| crystal | symmetry | system | method | remark | result |
|---|---|---|---|---|---|
| LaRhSi | P2₁3, #198 | r2SCAN structure | PBEsol + Boltzmann transport with a constant mean free path | the same calculation in r2SCAN missed its lab check | 295 K ordinary Hall coeff. (low field, − for electrons, + for holes) 10.7 ×10⁻¹⁰ m³/C |
| a free-standing (112) film of 6 cation layers cut from anatase (I41/amd) TiO2 | - | bare | r²SCAN+rVV10 | not checked against measurements | average metal–oxygen bond distance for surface O bonded to 2 cations 1.84 Å; average q_Bader of surface O bound to 2 cations -1.08 e; average metal–oxygen bond distance for surface O bonded to 3 cations 1.95 Å; average q_Bader of surface O bound to 3 cations -1.14 e |
| (111) symmetric tilt boundary with tilt axis [1-10] in C11b WSi₂ | - | - | r²SCAN + Landauer transport | this method missed its lab check on pure metals' clean boundaries; sensitive to the cell, as the crystal has few channels | specific resistance 8.49 fΩ m²; mean electron reflectivity 54.2 %; specific Landauer conductance (per unit area) 0.06386 ×10¹⁵ S/m² |
| gas-phase reaction Ca(OH)2 → Ca(OH) + OH | - | - | ωB97M-V//PBE0-D3(BJ) | not checked against measurements | DH_298 (bond dissociation enthalpy) 460.7 kJ/mol; reaction Gibbs free energy at 298 K and 1 bar 420 kJ/mol; reaction Gibbs free energy at 500 K and 1 bar 390 kJ/mol; reaction Gibbs free energy at 700 K and 1 bar 360 kJ/mol |
| NiCl₂(10-14) with a single NiCl₂ unit added | - | reaction Ni* + 2 Cl* + NH3(g) → NiCl2(NH3)(g) at the added Ni atom (originally bonded to 4 Cl), 1.44 nm² cell | RPBE//r²SCAN+rVV10 | not checked against measurements; its electronic state is in doubt | net reaction energy per atom removed -0.62 eV |
| amorphous In-Ga-Zn oxide (In:Ga:Zn = 10:1:1) | - | In atom (neighbours O at 2.08, 2.14, 2.16, 2.24, 2.26 and 2.29 Å; nearest metal Ga at 2.99 Å; 2.6 Å from the defect) at interstitial H (charge +1; as a hydroxyl; nearest metals In at 2.6 Å, In at 2.7 Å, In at 2.7 Å, Ga at 2.9 Å and In at 3.0 Å) | HSE06 on r²SCAN geometries | such values missed their lab check, which had only other elements; a learned potential made the glass | ¹¹⁵In quadrupolar coupling constant C_Q -273 MHz; EFG asymmetry parameter η 0.52 |
| third transition state in the aqueous cleavage of the Si-O bond of Si(OH)3-OH by H2O2 (keeping its O-O bond) | - | 3 further explicit waters, etchant at 1 mol/L, associative path; at this point: Si-O breaks | ωB97M-V/SMD//B3LYP-D4 | - | Wiberg bond order (WBO) of the silicon–oxygen bond to the leaving group 0.20; partial charge on the central Si from IAO population analysis 1.90 e; leaving-oxygen IAO charge -0.75 e |
| O_i in amorphous InGaZnO₄ with a low mass density of 4.75 g/cm³ | - | at a site where it rests at charge 0 as a peroxide ion, with O bonded to Zn at 1.92 Å, In at 2.20 Å, and O bonded to In at 2.14 Å, In at 2.31 Å, Fermi level at the conduction band minimum, against ½O2 | DFT-HSE06 | a learned potential made the glass; not checked against measurements, and a related check on crystals missed; one site in one model; includes a lasting rearrangement of the glass | defect formation energy E^f[X^q] for q = 0 0.73 eV |